Computed values

Within r²SCAN, inverse Heusler Fe2CoGe (remark: metallic, and in good metals electrons carry most of the heat) is found to have a carrier thermal conductivity LσT at 300 K calculated with PBEsol of 56 W/(m K), a bulk-to-shear modulus ratio of 2.34, a longitudinal sound velocity of 5.66 km s⁻¹, a transverse sound velocity of 2.95 km s⁻¹, an average acoustic velocity of 3.30 km s⁻¹, a ΘD of 435 K and a glass limit of κ_lat of 1.3 W/(m K).
Ca2Rh3Pt (space group R-3m) was studied in r²SCAN (remark: metallic, and in good metals electrons carry most of the heat), where its κel at 300 K from the Wiedemann–Franz relation equals 31 W/(m K), its bulk-to-shear modulus ratio equals 2.21, its longitudinal sound velocity equals 5.00 km s⁻¹, its transverse sound velocity equals 2.65 km s⁻¹, its average acoustic velocity equals 2.96 km s⁻¹, its ΘD equals 338 K and its glass limit of κ_lat equals 0.84 W/(m K).
Within r²SCAN, Mg2Pd2Ga3 (space group C2/m, no. 12) (remark: metallic, and in good metals electrons carry most of the heat) is found to have a κel at 300 K from the Wiedemann–Franz relation of 50 W/(m K), a bulk-to-shear modulus ratio of 2.17, a longitudinal sound velocity of 4.77 km s⁻¹, a transverse sound velocity of 2.55 km s⁻¹, an average acoustic velocity of 2.85 km s⁻¹, a ΘD of 330 K and a glass limit of κ_lat of 0.83 W/(m K).
Within r²SCAN, Pd3Ag (space group Cmmm, no. 65) (remark: metallic, and in good metals electrons carry most of the heat) is found to have a κel at 300 K from the Wiedemann–Franz relation of 90 W/(m K), a bulk-to-shear modulus ratio of 3.11, a longitudinal sound velocity of 4.47 km s⁻¹, a transverse sound velocity of 2.12 km s⁻¹, an average acoustic velocity of 2.38 km s⁻¹, a ΘD of 285 K and a glass limit of κ_lat of 0.78 W/(m K).